Ba2 Cr1 O6 Ru1 (No. 225) / r2SCAN+rVV10 / calculated smallest valence-to-conduction band separation at the same k-point: 0.99 eV
CeMg2Cd3Zn (Fmm2) / DFT (PBE) / mass density: 6.22 g/cm^3 / formation energy ΔEcp relative to the most competing phases: 28 meV atom⁻¹ / cohesive energy (E_coh): 1.70 eV per atom / D(EF): 1.13 per eV per atom